Within MACE-MPA-0 (machine-learned potential), gallium replacing indium (Ga_In) in a sheet of InS (site fraction 1/18) is found to have a substitution energy of -0.1 eV.
A neutral C interstitial in Mg3IrZn8 (Cm) (36-atom cell) was studied in LDA, where its electronic density of states near the Fermi level (within about 0.4 eV) equals 0.244 states/eV per atom.
Zn4SrO5 (No. 12) was studied in rigid-ion Morse (force field), where its volume per atom equals 11 Å^3/atom.
Sb substituting for As (next to 4 In) in In5Ga2P5As2 (Imm2) (1 in 4) was studied in HSE06, where its substitution energy equals 0.7 eV.
Within HSE06, the (110) surface of InGaAsSb (P2221) (4.3 Å film) is found to have a calculated smallest direct gap of 1.809 eV.
Within HISS, tantalum replacing yttrium (Ta_Y) (13-fold site) in AuIr3Y4 (No. 123) (12.5% Ta-doped) is found to have an electronic density of states near the Fermi level (within about 0.4 eV) of 0.392 states/eV per atom.
A neutral missing germanium atom (V_Ge) in Pd7Ge (No. 225) (32-atom cell, Pd-rich growth conditions) was studied in GGA-PBEsol, where its energy of formation equals 1.5 eV.
Te substituting for S (site 3 of 5) in ZrSn3S5Se3 (P3m1) (1 in 15) was studied in HSE06+D3(BJ), where its substitution energy equals 1.3 eV.